- Cd2ZnTe2Se (P3m1): r²SCAN+rVV10 B0 49 GPa
- orthorhombic NbICl3 (Immm): TASK computed direct–fundamental bandgap difference (TASK) 0.04 eV
- orthorhombic MgGa2SnN4 (Pmn2_1): G0W0 from r²SCAN (with r²SCAN's spin-orbit coupling added) computed lowest direct G₀W₀ quasiparticle gap including SOC 2.87 eV, computed G₀W₀+SOC gap difference Eg(direct) − Eg(fundamental) 0.00 eV
- tetragonal Er5Ni2In (I4/mcm): PBEsol average volume per atom 23 A^3/atom
- orthorhombic Ba3ThS7 (Imm2): r²SCAN+rVV10 a-axis lattice thermal conductivity at 300 K (r2SCAN, phonon BTE) 3.29 W/(m·K), lattice thermal conductivity along the b axis at 300 K (BTE, r2SCAN) 2.91 W/(m·K), κph ∥ c (300 K, BTE, r2SCAN) 2.18 W/(m·K), phonon MFP at 50% of cumulative κL at 300 K from the Boltzmann transport equation with r2SCAN 43.0 nm, r2SCAN-BTE orientationally averaged lattice thermal conductivity at 300 K in the isotopically pure limit 2.80 W/(m·K), four-phonon (4ph) share of scattering among the phonons responsible for heat transport at 300 K from the Peierls–Boltzmann equation in r2SCAN 6.1 %
- (01-12)-oriented rhombohedral V5Al2C3 surface (R-3m): r2SCAN γ_surf 2.2 J/m²
- TmGaO3 (P63cm): HSE06 (remark: 4f levels left out) computed E_gap 4.8 eV
- rhombohedral ZnInAsSe (R3m): Boltzmann equation in the hybrid HSE06 coherence (tunnelling) conductivity normalised to total κL at 300 K (HSE06 + BTE) 0.93 %, ratio of maximum to minimum directional lattice thermal conductivity at 300 K from the Boltzmann transport equation with HSE06 1.04, lowest principal lattice thermal conductivity (LTC) at 300 K from an HSE06 phonon BTE calculation 9.34 W/(m·K), mean relative phonon linewidth at 300 K (BTE, HSE06) 1.61 %, average κL at 300 K (HSE06, BTE) 9.48 W/(m·K), κl,avg (HSE06, T = 300 K, grain size 20 nm) 2.41 W/(m·K)
- cubic ordered Mg0.25Zn0.75Se (P-43m): HSE06 κL along a at 300 K (HSE06, BTE) 13.05 W/(m·K), lattice contribution to the thermal conductivity along b at 300 K (Boltzmann transport, HSE06 hybrid functional) 13.05 W/(m·K), lattice thermal cond. κ_latt ∥ c (T = 300 K, HSE06, Boltzmann eq.) 13.05 W/(m·K), phonon MFP at 50% of cumulative κL at 300 K from the HSE06 Boltzmann transport equation 101.8 nm, direction-averaged LTC in the isotopically pure limit at 300 K (phonon BTE at the HSE06 level) 13.75 W/(m·K), 4-phonon scattering normalised by total scattering for heat-transporting modes at 300 K (phonon Boltzmann equation, HSE06 hybrid DFT) 15.0 %
- orthorhombic Pr3RuGe2 (Pnma): PBEsol D_calc 7.48 g/cm^3, formation energy with respect to competing phases 19 meV per atom, D(EF) 0.75 per eV per atom
- BeTe (F-43m): r2SCAN low-frequency dielectric constant 8
- 3R-zirconium dichloride (R3m): AMSET without the carriers' screening of phonons (r²SCAN's bands fitted to HSE06's, with spin-orbit coupling) hole mobility at 900 K (AMSET) 70 cm2/V·s, maximum p-type power factor at 900 K from AMSET 50.8 μW/(cm K²), AMSET-predicted Seebeck coefficient α at nh = 10¹⁹ cm⁻³ and T = 900 K 505 μV K⁻¹, peak p-type ZT at 900 K with an assumed lattice thermal conductivity 2.39, second-best-axis μp at 900 K computed with AMSET 105 cm2/V·s, intrinsic hole–polar-phonon scattering rate at 900 K 30.3 per ps
- monoclinic ordered CuGaTe1.5S0.5 (C2): r²SCAN+rVV10 B0 64 GPa
- orthorhombic Sc5Al2O2 (Imma): anisotropic Eliashberg theory in r²SCAN anisotropic Eliashberg Tc (r2SCAN, with any spin-orbit correction) 0.0 K
- ScFeSi (Pnma): r2SCAN B0 111 GPa
- inverse spinel FeGa2O4 (Imma): r²SCAN+U ΔHf -2.0 eV per atom
- orthorhombic Ca3In4Sn (Cmcm): r²SCAN+rVV10 shear modulus μ 23 GPa, Young modulus 59 GPa
- monoclinic trilead diarsenate (P2_1/c): AMSET without the carriers' screening of phonons (r²SCAN's bands fitted to HSE06's, with spin-orbit coupling) μn at 900 K from AMSET 0.0 cm2/V·s, maximum n-type power factor at 900 K (AMSET) 1.7 μW/(cm K²), n-type Seebeck coefficient S (10¹⁹ cm⁻³, 900 K, AMSET) -587 μV K⁻¹, ZT at optimal n-type doping (T = 900 K, assumed κL) 0.15, electron drift mobility along the second-best axis at T = 900 K from AMSET 0.0 cm2/V·s, inverse electron lifetime due to polar phonons in the impurity-free crystal at 900 K 1613.0 per ps
- Rb2BaO2 (P21/c): PBE0 ΔHf -1.6 eV per atom
- famatinite-type Cu3SbSe4: Ziman's formula (on r²SCAN's electron-phonon coupling, with PBEsol's spin-orbit correction) relative increase in electron-phonon resistivity with temperature at 300 K in r²SCAN (spin-orbit correction included, if any) 0.350 % per K
- orthorhombic Ba3NbAs3O (Pnma): r²SCAN's bands fitted to HSE06's (with spin-orbit coupling) HSE06+SOC band gap of the bands used 1.58 eV
- monoclinic K2Si2S5 (C2/c): r2SCAN high-frequency dielectric constant ε∞ 3.63
- tetragonal YPt3Ge (P4mm): r²SCAN+rVV10 current spin polarisation (positive for majority spin) 0.00 %, root mean square Fermi velocity 6.22 10⁵ m/s, ωp,min over all directions 4.39 eV, bulk resistivity times mean free path, ρ0λ 14.0 10⁻¹⁶ Ω m², product of bulk resistivity and mean free path along the most favourable axis 10.2 10⁻¹⁶ Ω m², ρλ figure of merit along the least favorable axis 17.1 10⁻¹⁶ Ω m²
- rhombohedral ordered MgTe0.25Se0.75 (R3m): r²SCAN+rVV10 phonon thermal conductivity κph in the direction where it is highest, from the Boltzmann equation with r2SCAN at 300 K 13.59 W/(m·K)